With r2SCAN-D4/SMD//B3LYP-D4, we obtain for the aqueous cleavage of the Ge-S bond of Ge(OH)3-SGeH3 (a cluster model of sulfur-passivated germanium) by H2O2 (keeping its O-O bond) (extra explicit waters: 3, etchant: 1 M, mechanism: associative) (remark: this method missed its lab check) a Gibbs energy barrier at 25 °C (largest rise from the reactants or any minimum reached first) of 82.0 kJ/mol and a log10 of the Eyring rate per bond in s⁻¹ (25 °C, 1 mol/L of etchant) of -1.6.
Calculations on aqueous-phase scission of the germanium–oxygen bond in Ge(OGeH$_3$)(OH)$_2$-OGeH$_3$ (a molecular model for GeO$_2$) by the F⁻ ion (3 additional explicit water molecules, 1 M etchant, associative pathway, not the lowest path found) with ωB97M-V/C-PCM//B3LYP-D4 (remark: this method missed its lab check) yield a Gibbs energy barrier at 25 °C (largest rise from the reactants or any minimum reached first) of 63.4 kJ/mol.